With PBEsol, we obtain for LaRhSiN (P4/nmm, No. 129) an enthalpy of formation of -1.33 eV atom⁻¹. Calculations on P on the C site (site 1 of 2) in Nb4GaC3 (P6_3/mmc, No. 194) (doped with 4.17% phosphorus) with HSE06 yield a density of states N(E) averaged over approximately E_F ± 0.4 eV of 0.253 states/eV per atom. Calculations on ordered YSe0.25S1.75 (P1, No. 1) with HSE06 yield an enthalpy of formation of -1.93 eV atom⁻¹. With HSE06, we obtain for the CdSnO3(010) surface (P2_1/m, No. 11) (t_film = 9.8 Å) an average nearest-neighbor distance ⟨d_NN⟩ of 2.008 Å, a distance between the top and bottom atomic planes of the slab of 8.719 Å and a min. internuclear distance of 1.923 Å. With SevenNet-l3i5 (machine-learned potential), we obtain for a neutral In interstitial in In3AlAs4 (P-4m2) (32-atom cell, from the pure elements) a formation enthalpy of 2.24 eV. With PBEsol, we obtain for CaO4 (P2/m) a bulk modulus B of 45 GPa. Calculations on C-type Yb2Si2O7 with HSE06 yield a density of states N(E) averaged over approximately E_F ± 0.4 eV of 0.327 states/eV per atom. Calculations on the Ba2ZnSn(010) surface (P2_1/m, No. 11) (t_film = 9.6 Å) with PBEsol yield a surface energy γ of 0.59 J m-2. With LDA, we obtain for the Ba2N(10-11) surface (R-3m, No. 166) (t_film = 16.8 Å) a density of states N(E) averaged over approximately E_F ± 0.2 eV of 0.627 states/eV per atom. With HSE06, we obtain for the Ca4AuZn(110) surface (P4/mmm, No. 123) (t_film = 10.3 Å) a computed energy gap of 0.00 eV. With r2SCAN, we obtain for Au substituting for Pd (site 1 of 4) in MoPd9Ag2 (P4/mmm) (1 in 18) a cell parameter a of 3.946 Å, a length of lattice vector c of 11.85 Å, an average distance from the dopant site to its 12 nearest neighbors of 2.753 Å and a lattice volume change on a per-atom basis of 0.737 %. With BEEF-vdW, we obtain for Mn on the In site in cubic InAs (F-43m, No. 216) (doped with 25% manganese) a net spin magnetic moment per cell of 4 μB and a largest atomic spin magnetic moment of 3.826 μB.